When Ti2Pd9Cu (P4/mmm) is calculated with r²SCAN, the imaginary part of the interband dielectric function at 3 eV is 21 and the imaginary part of the interband dielectric function at 5 eV is 5.9.
When tetragonal Ag2 Ca1 Ga2 (P4/nmm, no. 129) is calculated with r²SCAN, the imaginary part of the interband dielectric function at 0.5 eV is 64, the imaginary part of the interband dielectric function at 0.75 eV is 44, the imaginary part of the interband dielectric function at 1 eV is 25, the imaginary part of the interband dielectric function at 1.25 eV is 21, the imaginary part of the interband dielectric function at 1.5 eV is 20 and the imaginary part of the interband dielectric function at 2 eV is 9.2.
When Th6Mn23-type Y6Fe23 (Fm-3m) is calculated with r²SCAN, the imaginary part of the interband dielectric function at 3 eV is 16 and the imaginary part of the interband dielectric function at 5 eV is 6.2.
When LiPrGe2 (Pnma) is calculated with r²SCAN, the imaginary part of the interband dielectric function at 0.5 eV is 18, the imaginary part of the interband dielectric function at 0.75 eV is 20, the imaginary part of the interband dielectric function at 1 eV is 21, the imaginary part of the interband dielectric function at 1.25 eV is 17, the imaginary part of the interband dielectric function at 1.5 eV is 18 and the imaginary part of the interband dielectric function at 2 eV is 17.
We ran r²SCAN on orthorhombic Mo3 Nb1 W2 (Imma, no. 74) and found that its imaginary part of the interband dielectric function at 0.5 eV is 30, its imaginary part of the interband dielectric function at 0.75 eV is 22, its imaginary part of the interband dielectric function at 1 eV is 29, its imaginary part of the interband dielectric function at 1.25 eV is 33, its imaginary part of the interband dielectric function at 1.5 eV is 33 and its imaginary part of the interband dielectric function at 2 eV is 27.
We ran r²SCAN on orthorhombic Cu3 Ir1 Zn4 (Pmma, no. 51) and found that its imaginary part of the interband dielectric function at 3 eV is 9.1 and its imaginary part of the interband dielectric function at 5 eV is 8.5.
When tetragonal Ge1 Pt4 Si3 Y2 (P-4m2, no. 115) is calculated with r²SCAN, the imaginary part of the interband dielectric function at 3 eV is 11 and the imaginary part of the interband dielectric function at 5 eV is 8.2.
We ran r²SCAN on orthorhombic Ca5 In2 Si2 (Cmce, no. 64) and found that its imaginary part of the interband dielectric function at 3 eV is 11 and its imaginary part of the interband dielectric function at 5 eV is 4.4.